GaZnCu₂Y₄ (space group R3̄m), neutral vacancy on the yttrium sublattice (V_Y) (next to 4 Cu, 3 Ga and 1 Zn), 32 atoms per supercell, pure elements as reference | HSE06 hybrid DFT (remark: doubtful: it includes the strain energy of another functional's geometry) | E_f: 2.4 eV
NbRh (space group Pmma), (110) surface, 5.1 Å film | r²SCAN+rVV10 | electronic DOS in a window of about ±0.2 eV centered on the Fermi energy: 0.821 states/eV per atom
Au₂Sc₃Mg (space group Pmc2₁), neutral vacancy on the gold sublattice (V_Au) (next to 4 Mg and 5 Sc), periodic cell with 24 atoms | r2SCAN meta-GGA | average outward breathing displacement of the defect's nearest neighbours: 0.011 Å | displacement d_max of the most displaced host atom: 0.270 Å
Cr₄TaTi (space group F4̄3m), substitutional niobium impurity at the titanium site (Nb_Ti), 1-in-4 replacement | r²SCAN+rVV10 | ΔE_sub: 0.3 eV
MoWSi3C5 (space group Cm) | DFT (PBEsol) | formation energy from the elements: 0.3 eV atom⁻¹
Ga₄In₃PAs₆ (space group Cm), substitutional germanium impurity at the arsenic site (Ge_As) (site 5 of 6), 16.7% Ge-doped | PBEsol+D3(BJ) | calculated gap between the highest occupied and lowest unoccupied levels: 0.000 eV
Zn₅CdSe₄Te₂ (space group P31m) | r2SCAN meta-GGA | elastic modulus C44: 21.09 GPa | isotropic Poisson ratio (VRH): 0.306 | isotropic aggregate V_P: 4.071 km/s | S-wave velocity of the polycrystalline material: 2.150 km/s | θ_D from elastic constants: 243.4 K
ordered RuGe₀.₅Si₀.₅ (space group P2₁) | r2SCAN meta-GGA | cell volume per atom: 14 Å3/atom
PdV₇ (space group I4/mmm), substitutional platinum impurity at the palladium site (Pt_Pd), 1-in-4 replacement | HSE06 hybrid DFT | electronic DOS in a window of about ±0.4 eV centered on the Fermi energy: 0.634 states/eV per atom
ZnCu₂SiS₂Te₂ (space group Fmm2), substitutional arsenic impurity at the tellurium site (As_Te), 1-in-8 replacement | HSE06 hybrid DFT | calculated largest energy gap near the Fermi level: 0.788 eV | calculated gap between the highest occupied and lowest unoccupied levels: 0.000 eV
MnCuCs₂Cl₆ (space group I4/mmm), (100) facet, film thickness 3.6 Å | HSE06 hybrid DFT | conduction band minimum below the vacuum level: 4.7 eV
Pd₆Y₂P₃ (space group P31m), neutral antisite phosphorus on the palladium sublattice (P_Pd) (10-fold site), 33 atoms per supercell, pure elements as reference | PET-OMAD-S (machine-learned potential) | E_f: 0.2 eV
ZrHf₃N (space group Pm3̄m) | r2SCAN meta-GGA | unit cell dimension a: 4.509 Å
Al₉WNbTi (space group Cm), neutral vacancy on the aluminum sublattice (V_Al) (next to 8 Al, 3 Ti and 1 W), periodic cell with 36 atoms | r2SCAN meta-GGA | average outward breathing displacement of the defect's nearest neighbours: -0.043 Å | displacement d_max of the most displaced host atom: 0.164 Å
Nb2Mo3Si10 (space group Fmmm), (010) surface, 8.0 Å film | r²SCAN+SOC | workfunction: 4.4 eV
Ir₈Mn (space group I4/mmm), substitutional ruthenium impurity at the iridium site (Ru_Ir) (next to 10 Ir and 2 Mn), 1-in-24 replacement | DFT (PBEsol) (remark: doubtful) | total spin moment per cell: 3.463 μ_B